Calculated properties

## RbNaS [No. 129]
GW (G0W0@PBE) results
computed band gap: 4.0 eV

## LiRh3 [No. 44], ε_biax = +0.8% in the (100) plane
PET-MAD-S 1.6 (machine-learned potential) results
volume: 13 Å³ per atom

## BaAl2ZrO6 [No. 11], P = 1.5 GPa
rev-vdW-DF2 results
computed band gap: 2.2 eV

## hexagonal diamond silicon [No. 194], under biaxial strain of +4.5% in the (0001) plane, other dimensions fixed
optB86b-vdW results
computed smallest direct gap: 0.378 eV
measured: unstrained Si (diamond, Fd-3m): smallest direct gap 3.4 eV (approximate)

## Sr2HfTiO6 [No. 38]
PBEsol results
lowest optical phonon at the zone centre (negative if imaginary): 72.93 cm⁻¹
mean electronic relative permittivity: 4.920
long-wavelength refractive index (mean over directions): 2.218

## Hf3Si3N8 [No. 174]
LDA results
volume: 13 Å³ per atom

## Fe2Ga [Cmmm], at 9 GPa
PBEsol results
density of states within about 0.4 eV of the Fermi level: 0.896 states/eV per atom
largest spin moment on one atom: 1.810 μB

## InGaAsSb [No. 25], ε_biax = +1.6% in the (100) plane
r²SCAN+rVV10 results
remark: doubtful: so small a gap may close between the k-points
computed band gap: 0.1 eV

## Cs2CuAsCl6 [No. 225], lattice parameters set to Cs2CuAsBr6 values
PBE results
computed smallest direct gap: 1.188 eV

## ordered NiS0.5Se0.5 [No. 187], P = 1.5 GPa
PBEsol results
density of states within about 0.2 eV of the Fermi level: 0.613 states/eV per atom
mean Fermi velocity: 3.868 10⁵ m/s

## WMoSeS2Te, nanosheet, uniaxially strained by -0.8% along a shortest lattice vector
rSCAN results
remark: doubtful
electron affinity: 4.6 eV

## ordered In0.5Ga0.5Te [No. 187]
PBE+D3(BJ) results
formation energy: -0.3 eV per atom

## RuPd [P4/mmm]
r2SCAN results
volume: 14 Å³ per atom

## MoReS3Se [P3m1], -1.5% biaxial strain in the (0001) plane, other dimensions held
PBE+D3(BJ) results
computed band gap: 0.0 eV

## Zn2SnGeO6 [R3], -0.75% biaxial strain in the (0001) plane
SevenNet-l3i5 (machine-learned potential) results
energy relative to the unstrained cell: 1.415 meV/atom
mean in-plane stress, positive in tension: -2.806 GPa

## LiBGeO4 [No. 82], ε_biax = -2.4% in the (001) plane
r²SCAN+D3(BJ) results
remark: doubtful
hole mass (harmonic mean over directions): 3.523 m_e